Simulation summary

Sr3Ga2TiO8 (P21)
functional: DFT-HSE06
calculated band gap: 4.81 eV